Simulation summary

1. PdPbF6 (R-3, #148): PET-MAD-S 1.6+D3(BJ) (machine-learned potential) incompressibility 28 GPa
2. Co3In2Ge (Cmmm, #65): r2SCAN crystal density 9.555 g/cc, average nearest-neighbor distance 2.479 Å, lattice parameter along the a axis 4.295 Å, unit-cell edge length b 13.38 Å, c 2.898 Å, avg. NN distance at the In site (14 neighbors) 2.850 Å
3. Sr2SiO4 (P21/m, #11): MACE-MPA-0 (machine-learned potential) formation energy -3.12 eV per atom [observed: Sr2SiO4 (phase not stated): formation enthalpy -2305 kJ/mol]
4. SrZnSeO5 (C2/c, #15): PET-OMat-S (machine-learned potential) lowest ω_opt(Γ) (< 0 if imaginary) 33.71 cm-1
5. Ti2WNi (Immm, #71): HSEsol calculated E_g 0.00 eV
6. Mg2PbGePAs3 (P1): PET-OMAD-S (machine-learned potential) (remark: without LO-TO splitting) highest-frequency Γ mode without LO–TO splitting 350 cm-1
7. Sc2AlN3 (Immm, #71), at 6 GPa: PBEsol d_max from N to its first coordination shell 2.211 Å, relative volume change -2.533 %
8. LaFe2Ge2 (I4/mmm, #139): PET-OMAD-S (machine-learned potential) (remark: without LO-TO splitting) highest-frequency Γ mode without LO–TO splitting 301 cm-1